Simulation summary

compound  symmetry  theory  remark  heat of formation [eV/atom]  expt.
Mn₄ZnNiO₈  No. 12  PBE+U  -  -1.7  -
Co2NiSi6  I4/mmm  r2SCAN meta-GGA  -  -0.4  -
Pt₂Fe₇La₃  No. 166  DFT (PBE)  -  -0.1  -
Al₂SeS  No. 160  MACE-MPA-0+D3(BJ) (machine-learned potential)  -  -0.8  -
ReSTe  No. 216  PET-MAD-S 1.6 (machine-learned potential)  -  -0.5  -
In₂Sc₅N₇  No. 71  DFT (PBEsol)  -  -1.4  -
AsAlN₂  No. 156  optB88-vdW  -  -0.4  -
Al₂B₂N₃P  No. 38  DFT (PBE)  doubtful: it includes the strain energy of another functional's geometry  -0.5  -
Hg2ZnTe3  C2  PBE+D3(BJ)  doubtful: it includes the strain energy of another functional's geometry  -0.2  -
Sn₂Se₃Te  No. 156  r2SCAN+rVV10  doubtful: it includes the strain energy of another functional's geometry  -0.1  -
ZnO  F-43m  BLYP  -  -1.5  ZnO (zincite, P63mc): formation enthalpy -348.28 kJ/mol (298 K)
Ga₄Mn₂O₉  No. 55  PBE+U  -  -2.0  -
SrRb₃  No. 221  MACE-MPA-0 (machine-learned potential)  -  0.1  -
TaWZrC₃  No. 156  revPBE  doubtful: it includes the strain energy of another functional's geometry  -0.5  -
delafossite CoPtO₂  -  DFT (PBEsol)  -  -1.0  -
Ga2PAs  R3m  PET-OMat-S+D3(BJ) (machine-learned potential)  -  -0.3  -
Al₂Cu  No. 139  MACE-MPA-0 (machine-learned potential)  -  -0.1  Al2Cu (θ, I4/mcm): formation enthalpy -40.2 kJ/mol
TiZr₂HfO₈  No. 115  r2SCAN meta-GGA  doubtful: it includes the strain energy of another functional's geometry  -3.6  -
GaB4N3As2  Cm  rev-vdW-DF2  -  -0.2  -
Na₆CS  No. 166  AM05  -  0.2  -
SnPb  No. 22  PET-OMat-S (machine-learned potential)  -  0.1  -
CdHgS₂  No. 8  DFT (PBE)  -  -0.4  -
Li4NbNi3O8  R-3m  PBE+U  -  -2.0  -
Fe₂CaTe₄  No. 74  AM05  doubtful: it includes the strain energy of another functional's geometry  -0.2  -
V₃Ga₃N₈  No. 174  DFT-LDA  -  -0.8  -
Zr₃Pb₂CaO₉  No. 38  revPBE  doubtful: it includes the strain energy of another functional's geometry  -2.6  -
PtKCsF₆  No. 216  DFT-LDA  -  -2.3  -
HfZrNb2O8  P-4m2  DFT (PBE)  -  -2.9  -
Ni₂PO₅  No. 141  PBE+U  -  -1.9  -
AlB₂P₃  No. 156  rVV10  -  0.0  -
Ga2SbB3N6  P3m1  DFT (PBE)  -  -0.1  -
NbFeTlO₄  No. 95  PBE+U  -  -2.1  -